Calculated properties

Formula & Space group & Functional & K$_{0}$ [GPa] \\
\hline
orthorhombic Rb$_{3}$KBr$_{2}$Cl$_{2}$F$_{4}$ & Amm2, orthorhombic & SevenNet-l3i5 (machine-learned potential) & 13 \\
PtAl$_{4}$Ge & #123 & HSE06 hybrid DFT & 105 \\
HfZr3CN3 & Pm-3m & DFT (PBEsol) & 267 \\
NaLiSO4 & I-4 & DFT-LDA & 48 \\
TlTeS & P1 & MACE-MPA-0 (machine-learned potential) & 14 \\
Ta3Nb3Pt2 & R32 & DFT (PBEsol) & 233 \\
Mg$_{2}$HgZnTe$_{2}$S$_{2}$ & #42 & DFT (PBEsol) & 48 \\
Y2InSi & Amm2 & DFT (PBEsol) & 78 \\
Zn$_{2}$SnTe$_{4}$ & #111 & DFT (PBEsol) & 35 \\
MgZnBe$_{2}$Se$_{4}$ & #82 & SG4 & 67 \\
CsCl-type PdAl & - & DFT (PBEsol) & 172 \\
NiP2 & Pnnm & r2SCAN meta-GGA & 153 \\
PbCdSn2S4 & P2/m & DFT (PBEsol) & 64 \\
AgSbTe & #15 & DFT (PBEsol) & 37 \\
La$_{3}$NAs$_{2}$ & #71 & DFT (PBEsol) & 81 \\
orthorhombic V$_2$CuLiMg$_2$O$_8$ & Amm2, orthorhombic & DFT (PBEsol) & 115 \\